Simulation summary

With rev-vdW-DF2, we obtain for Al(CH3) adsorbed on Al/Co-terminated CoAl(110) (periodic surface cell of 0.91 square nanometres) a layer-averaged Bader charge of the adsorbates at a surface density of 8.8 nm⁻² of 0.98 e.

Calculations on CH3CH(CH2)CH3 overlayer on θ-CuAl2(001) with Al termination (periodic surface cell of 1.46 square nanometres) with rev-vdW-DF2 (remark: the surface itself rearranges) yield a layer-averaged Bader charge of the adsorbates at a surface density of 5.5 nm⁻² of -0.69 e.